DFT results

r2SCAN predicts that Ca2NiRh4Sb3 in P-4m2, #115 has an orbital-resolved DOS at EF for Ca 3d (eV⁻¹ per Ca atom) of 0.35, an orbital-resolved DOS at EF for Ni 3d (eV⁻¹ per Ni atom) of 1.12, an orbital-resolved DOS at EF for Rh 4d (eV⁻¹ per Rh atom) of 0.56, an orbital-resolved DOS at EF for Sb 5s (eV⁻¹ per Sb atom) of 0.034 and an orbital-resolved DOS at EF for Sb 5p (eV⁻¹ per Sb atom) of 0.46.
r2SCAN predicts that Y2FeRuSi2 in P-4m2, #115 has a ΔHf of -0.69 eV atom⁻¹.
r2SCAN predicts that BPSe4 in I-4, #82 has an avg. Bader vol. (B) of 6.9 Å³, an avg. Bader vol. (P) of 15.4 Å³ and an avg. Bader vol. (Se) of 29.2 Å³.
r2SCAN gives WMo3 in Immm, #71 a C11 of 509 GPa, a C12 of 175 GPa, a C13 of 173 GPa, a C22 of 457 GPa, a C23 of 222 GPa and a C33 of 456 GPa.